Relaxed structures from a DFT study of B on C's site at the C core of the 90° Shockley partial in SiC (F-43m)

They can include metastable forms and reference structures, such as a clean host or a free molecule. Learned potentials proposed many of the starting structures, and made any amorphous part.

The defect in the perfect supercell (BC287Si288, net moment 1 μB), relaxed in r2SCAN:
576
Lattice="16.0065 -15.0911 0 16.0065 15.0911 0 0 0 12.3218" pbc="T T T"
C 16.01 -13.202 0.001
Si 17.787 -12.575 0
C 12.45 -10.686 0.001
C 17.785 -10.689 0
Si 14.229 -10.059 0
Si 19.563 -10.062 -0.001
C 8.892 -8.174 0.001
C 14.227 -8.173 0
C 19.561 -8.175 0
Si 10.671 -7.545 0.001
Si 16.005 -7.545 0
C 10.67 -5.659 0
C 16.004 -5.659 0
C 21.337 -5.661 0
Si 7.114 -5.03 0
Si 12.449 -5.03 0
Si 17.782 -5.031 0
Si 23.115 -5.028 -0.001
C 7.115 -3.144 0
C 12.449 -3.144 0
C 17.781 -3.144 0.001
C 23.088 -3.141 0.024
C 28.485 -3.138 0.014
Si 3.56 -2.515 0
Si 8.893 -2.516 0
Si 14.227 -2.516 0
Si 19.559 -2.516 0.003
Si 24.866 -2.489 0.045
C 3.56 -0.629 0
C 8.893 -0.629 0
C 14.228 -0.629 0
C 19.562 -0.629 0.002
C 24.888 -0.596 0.028
C 30.244 -0.623 0.002
Si 0.006 0.003 0.001
Si 5.337 -0.001 0
Si 10.671 -0.001 -0.001
Si 16.006 0 0
Si 21.341 0 0.005
Si 26.678 0.004 0.002
C 5.337 1.885 0
C 10.672 1.886 -0.001
C 16.006 1.886 0
C 21.342 1.887 0.003
C 26.679 1.892 0.003
Si 7.114 2.513 -0.001
Si 17.785 2.515 0.001
Si 23.12 2.517 0.005
Si 28.458 2.519 0.001
C 17.785 4.402 0
C 23.12 4.403 0.002
Si 19.563 5.031 0.001
Si 24.899 5.031 0.002
C 19.564 6.917 0
Si 21.342 7.546 0
C 21.343 9.432 0
Si 17.786 10.062 -0.001
C 17.79 11.948 0
Si 14.245 12.582 0.003
Si 15.118 -12.575 1.54
C 15.117 -10.689 1.54
C 20.453 -10.69 1.54
Si 11.56 -10.059 1.541
Si 16.895 -10.061 1.54
C 11.56 -8.173 1.541
C 16.894 -8.174 1.54
C 22.23 -8.175 1.538
Si 8.003 -7.545 1.541
Si 13.338 -7.545 1.54
Si 18.672 -7.546 1.54
C 8.003 -5.659 1.54
C 13.337 -5.659 1.54
C 18.67 -5.66 1.541
C 24.008 -5.658 1.537
Si 9.781 -5.03 1.54
Si 15.115 -5.03 1.54
Si 20.448 -5.03 1.541
Si 25.784 -5.022 1.535
C 4.449 -3.144 1.54
C 9.782 -3.144 1.54
C 15.115 -3.144 1.54
C 20.439 -3.144 1.549
Si 6.227 -2.515 1.54
Si 11.56 -2.516 1.54
Si 16.893 -2.515 1.541
Si 27.567 -2.512 1.538
C 0.894 -0.627 1.541
C 6.227 -0.629 1.54
C 11.561 -0.629 1.54
C 16.895 -0.629 1.541
C 22.226 -0.625 1.549
C 27.568 -0.626 1.542
Si 2.671 0.001 1.541
Si 8.005 -0.001 1.54
Si 13.339 -0.001 1.54
Si 18.673 0 1.542
Si 29.348 0.001 1.54
C 2.67 1.887 1.54
C 8.004 1.886 1.54
C 13.339 1.886 1.539
C 18.674 1.887 1.542
C 29.346 1.888 1.541
Si 4.448 2.515 1.54
Si 9.782 2.514 1.539
Si 15.117 2.515 1.539
Si 20.452 2.516 1.543
Si 25.787 2.519 1.543
C 9.782 4.4 1.538
C 15.117 4.402 1.538
C 20.453 4.402 1.542
C 25.788 4.405 1.542
Si 6.225 5.03 1.539
Si 11.56 5.028 1.537
Si 16.896 5.031 1.54
Si 22.231 5.032 1.542
C 11.56 6.917 1.536
C 16.896 6.917 1.538
C 22.231 6.918 1.541
Si 8.002 7.547 1.537
Si 13.339 7.548 1.536
Si 18.674 7.546 1.54
C 13.339 9.434 1.536
C 18.675 9.432 1.539
Si 15.119 10.063 1.538
Si 20.454 10.061 1.54
C 15.129 11.949 1.544
Si 16.903 12.577 1.542
C 25.787 -3.14 1.575
Si 22.214 -2.514 1.551
Si 24.003 0.016 1.555
C 24.005 1.899 1.551
C 16.008 -13.204 3.081
Si 17.786 -12.576 3.08
C 12.449 -10.689 3.081
C 17.785 -10.689 3.08
Si 14.227 -10.061 3.081
Si 19.563 -10.061 3.08
C 8.892 -8.173 3.082
C 14.227 -8.174 3.081
C 19.562 -8.174 3.08
Si 10.67 -7.545 3.081
Si 16.005 -7.546 3.08
Si 21.341 -7.545 3.079
C 10.67 -5.659 3.081
C 16.004 -5.66 3.081
C 21.34 -5.659 3.08
Si 7.114 -5.03 3.08
Si 12.448 -5.03 3.08
Si 17.782 -5.031 3.081
Si 23.118 -5.029 3.079
C 7.116 -3.144 3.08
C 12.448 -3.144 3.08
C 17.778 -3.144 3.083
C 23.115 -3.142 3.087
C 28.459 -3.143 3.08
Si 3.561 -2.515 3.081
Si 8.893 -2.515 3.08
Si 14.226 -2.516 3.08
Si 19.555 -2.515 3.085
Si 24.895 -2.511 3.094
C 3.56 -0.629 3.081
C 8.894 -0.629 3.08
C 14.228 -0.629 3.08
C 19.56 -0.628 3.085
C 24.896 -0.624 3.09
C 30.237 -0.628 3.081
Si 0.002 0 3.08
Si 5.338 0 3.08
Si 10.672 -0.001 3.08
Si 16.006 0 3.081
Si 21.338 0.002 3.086
Si 26.677 0.001 3.082
C 5.337 1.886 3.08
C 10.672 1.886 3.079
C 16.006 1.886 3.08
C 21.34 1.889 3.086
C 26.677 1.888 3.083
Si 7.115 2.515 3.08
Si 12.45 2.514 3.079
Si 17.784 2.516 3.081
Si 23.117 2.522 3.087
Si 28.456 2.516 3.081
C 7.114 4.401 3.079
C 12.45 4.401 3.077
C 17.785 4.402 3.08
C 23.119 4.406 3.085
Si 8.893 5.03 3.078
Si 14.229 5.031 3.078
Si 19.563 5.031 3.081
Si 24.898 5.032 3.083
C 8.892 6.917 3.077
C 14.228 6.917 3.076
C 19.564 6.917 3.08
Si 10.67 7.546 3.076
Si 16.007 7.546 3.078
Si 21.342 7.546 3.081
C 10.671 9.432 3.075
C 16.008 9.432 3.078
C 21.343 9.432 3.08
Si 12.45 10.062 3.075
Si 17.787 10.061 3.079
C 17.791 11.947 3.081
Si 14.232 12.577 3.079
Si 15.118 -12.576 4.621
C 15.117 -10.69 4.621
C 20.453 -10.69 4.62
Si 11.56 -10.061 4.621
Si 16.895 -10.061 4.62
C 11.559 -8.174 4.621
C 16.895 -8.175 4.62
C 22.231 -8.175 4.619
Si 8.003 -7.545 4.622
Si 13.337 -7.546 4.621
Si 18.673 -7.546 4.62
C 8.003 -5.659 4.621
C 13.337 -5.659 4.621
C 18.672 -5.659 4.62
C 24.009 -5.66 4.618
Si 9.781 -5.03 4.621
Si 15.115 -5.031 4.621
Si 20.45 -5.031 4.62
Si 25.788 -5.032 4.615
C 4.45 -3.144 4.62
C 9.782 -3.144 4.62
C 15.114 -3.144 4.621
C 20.448 -3.144 4.624
C 25.789 -3.145 4.625
Si 6.227 -2.515 4.62
Si 11.56 -2.516 4.62
Si 16.891 -2.515 4.622
Si 22.226 -2.515 4.623
Si 27.569 -2.515 4.62
C 0.892 -0.629 4.62
C 6.227 -0.629 4.62
C 11.561 -0.63 4.62
C 16.893 -0.629 4.622
C 22.229 -0.628 4.627
C 27.567 -0.629 4.622
Si 2.67 0 4.62
Si 8.005 0 4.62
Si 13.339 -0.001 4.62
Si 18.671 0.001 4.623
Si 24.008 0.003 4.626
Si 29.347 0 4.621
C 2.669 1.887 4.62
C 8.004 1.886 4.62
C 13.339 1.885 4.619
C 18.673 1.887 4.623
C 24.008 1.889 4.627
C 29.346 1.886 4.621
Si 4.447 2.515 4.62
Si 9.783 2.514 4.619
Si 15.117 2.515 4.62
Si 20.451 2.517 4.624
Si 25.788 2.516 4.623
C 9.782 4.401 4.618
C 15.118 4.401 4.619
C 20.452 4.403 4.623
C 25.788 4.402 4.622
Si 6.225 5.03 4.619
Si 11.561 5.028 4.617
Si 16.896 5.03 4.62
Si 22.23 5.033 4.624
C 11.561 6.914 4.614
C 16.896 6.916 4.619
C 22.231 6.918 4.623
Si 8.003 7.545 4.618
Si 13.339 7.545 4.616
Si 18.675 7.546 4.62
C 13.34 9.431 4.616
C 18.676 9.432 4.62
Si 15.119 10.061 4.618
Si 20.454 10.061 4.62
C 15.121 11.947 4.619
Si 16.9 12.576 4.62
C 16.008 -13.205 6.161
Si 17.786 -12.576 6.161
C 12.449 -10.69 6.162
C 17.785 -10.69 6.16
Si 14.227 -10.061 6.161
Si 19.563 -10.061 6.16
C 8.892 -8.174 6.162
C 14.227 -8.174 6.161
C 19.562 -8.175 6.16
Si 10.67 -7.545 6.161
Si 16.005 -7.546 6.16
Si 21.34 -7.547 6.159
C 10.67 -5.659 6.161
C 16.004 -5.66 6.16
C 21.339 -5.66 6.16
Si 7.114 -5.03 6.161
Si 12.448 -5.031 6.161
Si 17.782 -5.031 6.16
Si 23.118 -5.034 6.158
C 7.115 -3.144 6.161
C 12.448 -3.144 6.161
C 17.78 -3.144 6.161
C 23.118 -3.146 6.163
C 28.46 -3.145 6.157
Si 3.561 -2.515 6.16
Si 8.893 -2.516 6.161
Si 14.226 -2.516 6.161
Si 19.557 -2.515 6.161
Si 24.897 -2.517 6.153
C 3.56 -0.629 6.16
C 8.893 -0.63 6.16
C 14.227 -0.629 6.161
C 19.561 -0.629 6.164
C 24.9 -0.631 6.167
C 30.237 -0.629 6.161
Si 0.003 0 6.161
Si 5.338 0 6.16
Si 10.671 -0.001 6.16
Si 16.005 0 6.162
Si 21.339 0.001 6.164
Si 26.68 0 6.164
C 5.337 1.886 6.16
C 10.672 1.885 6.159
C 16.006 1.886 6.161
C 21.341 1.887 6.165
C 26.678 1.886 6.163
Si 7.115 2.514 6.16
Si 12.45 2.513 6.159
Si 17.784 2.516 6.162
Si 23.119 2.516 6.164
Si 28.457 2.515 6.162
C 7.114 4.4 6.159
C 12.451 4.397 6.156
C 17.784 4.402 6.161
C 23.12 4.402 6.164
Si 8.893 5.028 6.158
Si 14.228 5.029 6.158
Si 19.563 5.031 6.162
Si 24.899 5.031 6.162
C 8.893 6.914 6.157
C 14.229 6.916 6.157
C 19.563 6.917 6.161
Si 10.673 7.541 6.154
Si 16.007 7.546 6.159
Si 21.341 7.546 6.162
C 10.674 9.427 6.151
C 16.009 9.431 6.158
C 21.342 9.432 6.161
Si 12.452 10.06 6.157
Si 17.787 10.061 6.159
C 17.792 11.947 6.158
Si 14.233 12.575 6.159
Si 15.119 -12.576 7.702
C 15.117 -10.689 7.701
C 20.453 -10.691 7.7
Si 11.56 -10.06 7.702
Si 16.895 -10.061 7.701
C 11.559 -8.174 7.701
C 16.894 -8.175 7.7
C 22.229 -8.177 7.699
Si 8.003 -7.545 7.702
Si 13.338 -7.545 7.701
Si 18.672 -7.547 7.7
C 8.003 -5.659 7.701
C 13.337 -5.659 7.701
C 18.67 -5.66 7.7
C 24.008 -5.664 7.697
Si 9.781 -5.031 7.701
Si 15.115 -5.031 7.701
Si 20.447 -5.034 7.699
Si 25.79 -5.043 7.689
C 25.795 -3.154 7.683
C 4.449 -3.144 7.701
C 9.782 -3.144 7.701
C 15.115 -3.144 7.701
C 20.444 -3.146 7.701
Si 6.226 -2.516 7.701
Si 11.56 -2.516 7.701
Si 16.893 -2.515 7.702
Si 22.219 -2.517 7.696
Si 27.578 -2.516 7.701
C 0.894 -0.628 7.7
C 6.226 -0.629 7.7
C 11.56 -0.63 7.701
C 16.894 -0.629 7.702
C 22.231 -0.632 7.706
C 27.57 -0.63 7.703
Si 2.671 0 7.7
Si 8.004 -0.001 7.7
Si 13.338 -0.001 7.701
Si 18.672 0 7.704
Si 24.007 -0.002 7.701
Si 29.35 0 7.703
C 2.67 1.887 7.7
C 8.004 1.885 7.7
C 13.339 1.885 7.7
C 18.673 1.886 7.703
C 24.011 1.885 7.707
C 29.346 1.887 7.702
Si 4.447 2.514 7.7
Si 9.782 2.512 7.699
Si 15.117 2.515 7.701
Si 20.452 2.516 7.705
Si 25.79 2.515 7.704
C 9.782 4.398 7.698
C 15.117 4.402 7.7
C 20.452 4.402 7.703
C 25.788 4.402 7.702
Si 6.224 5.028 7.699
Si 11.562 5.024 7.695
Si 16.895 5.031 7.701
Si 22.23 5.031 7.704
C 11.564 6.905 7.69
C 16.896 6.917 7.7
C 22.231 6.917 7.702
Si 8.002 7.541 7.697
Si 13.34 7.544 7.697
Si 18.674 7.546 7.701
C 13.341 9.431 7.696
C 18.675 9.432 7.7
Si 15.12 10.062 7.698
Si 20.453 10.061 7.701
C 15.132 11.948 7.694
Si 16.904 12.576 7.697
C 16.01 -13.202 9.241
Si 17.787 -12.575 9.241
C 12.45 -10.687 9.242
C 17.785 -10.689 9.241
Si 14.229 -10.059 9.242
Si 19.562 -10.062 9.241
C 8.892 -8.174 9.242
C 14.227 -8.173 9.241
C 19.56 -8.177 9.24
Si 21.337 -7.551 9.24
Si 10.67 -7.545 9.242
Si 16.005 -7.545 9.241
C 10.67 -5.659 9.241
C 16.004 -5.659 9.241
C 21.333 -5.664 9.239
Si 7.114 -5.03 9.241
Si 12.448 -5.03 9.241
Si 17.782 -5.031 9.241
Si 23.11 -5.043 9.237
C 23.102 -3.154 9.238
C 7.115 -3.144 9.241
C 12.449 -3.144 9.241
C 17.782 -3.144 9.242
C 28.492 -3.14 9.225
Si 3.56 -2.515 9.241
Si 8.893 -2.516 9.241
Si 14.227 -2.516 9.242
Si 19.56 -2.516 9.244
Si 24.871 -2.526 9.184
C 3.56 -0.629 9.241
C 8.893 -0.63 9.241
C 14.227 -0.629 9.241
C 19.562 -0.629 9.243
C 30.244 -0.624 9.241
Si 0.006 0.002 9.241
Si 5.337 -0.001 9.241
Si 10.671 -0.001 9.241
Si 16.006 0 9.242
Si 21.341 -0.001 9.247
Si 26.689 0 9.247
C 5.336 1.885 9.241
C 10.671 1.885 9.24
C 16.006 1.886 9.241
C 21.342 1.886 9.244
C 26.679 1.888 9.243
Si 7.114 2.512 9.24
Si 12.45 2.514 9.24
Si 17.784 2.515 9.243
Si 23.12 2.515 9.247
Si 28.459 2.518 9.243
C 7.113 4.398 9.24
C 12.45 4.399 9.239
C 17.785 4.402 9.242
C 23.12 4.402 9.243
Si 8.892 5.024 9.238
Si 14.228 5.03 9.24
Si 19.563 5.031 9.243
Si 24.899 5.03 9.243
C 8.89 6.909 9.237
C 14.228 6.917 9.239
C 19.563 6.917 9.242
Si 10.674 7.528 9.227
Si 16.006 7.547 9.24
Si 21.342 7.546 9.242
C 10.678 9.403 9.216
C 16.007 9.433 9.239
C 21.342 9.432 9.241
Si 12.451 10.064 9.236
Si 17.786 10.062 9.24
C 17.79 11.948 9.24
Si 14.247 12.578 9.232
C 24.904 -0.631 9.252
Si 25.761 -5.087 10.74
Si 15.124 -12.569 10.782
C 15.12 -10.684 10.782
C 20.45 -10.694 10.781
Si 11.56 -10.06 10.783
Si 16.897 -10.058 10.781
C 11.559 -8.174 10.782
C 16.895 -8.173 10.781
C 22.221 -8.187 10.78
Si 8.003 -7.545 10.782
Si 13.338 -7.545 10.782
Si 18.672 -7.546 10.781
C 8.003 -5.659 10.782
C 13.338 -5.659 10.781
C 18.671 -5.66 10.781
C 23.983 -5.69 10.775
Si 9.781 -5.03 10.782
Si 15.116 -5.03 10.781
Si 20.449 -5.032 10.782
C 4.449 -3.144 10.781
C 9.782 -3.144 10.781
C 15.115 -3.144 10.782
C 20.448 -3.145 10.783
B 25.814 -3.14 10.829
Si 6.226 -2.515 10.781
Si 11.56 -2.516 10.781
Si 16.893 -2.515 10.782
Si 22.227 -2.517 10.792
Si 27.62 -2.482 10.77
C 0.894 -0.627 10.782
C 6.226 -0.629 10.781
C 11.56 -0.629 10.781
C 16.895 -0.629 10.782
C 22.231 -0.63 10.786
C 27.596 -0.593 10.785
Si 2.671 0 10.781
Si 8.004 -0.001 10.781
Si 13.339 -0.001 10.781
Si 18.673 0 10.784
Si 24.009 -0.001 10.796
Si 29.362 0.018 10.783
C 2.669 1.886 10.781
C 8.004 1.885 10.781
C 13.339 1.886 10.781
C 18.674 1.886 10.783
C 24.01 1.887 10.785
C 29.356 1.9 10.783
Si 4.446 2.513 10.781
Si 9.782 2.513 10.78
Si 15.117 2.515 10.781
Si 20.452 2.515 10.784
Si 25.789 2.516 10.785
C 9.782 4.399 10.779
C 15.117 4.402 10.78
C 20.453 4.402 10.783
C 25.788 4.403 10.783
Si 6.22 5.023 10.78
Si 11.561 5.027 10.778
Si 16.895 5.031 10.781
Si 22.231 5.031 10.783
C 11.56 6.914 10.776
C 16.896 6.917 10.78
C 22.231 6.917 10.782
Si 7.989 7.527 10.777
Si 13.338 7.548 10.778
Si 18.674 7.546 10.781
C 13.338 9.434 10.777
C 18.675 9.432 10.781
Si 15.118 10.064 10.779
Si 20.453 10.061 10.781
C 15.126 11.95 10.78
Si 16.902 12.577 10.781
Si 21.338 -7.547 12.321
Si 12.45 2.514 12.321
C 7.113 4.399 12.321
C 12.45 4.401 12.319
Si 8.891 5.027 12.32
Si 14.228 5.031 12.32
C 8.889 6.913 12.318
C 14.228 6.917 12.318
Si 10.668 7.539 12.314
Si 16.006 7.547 12.32
C 10.671 9.431 12.321
C 16.007 9.433 12.32
Si 12.448 10.07 12.314
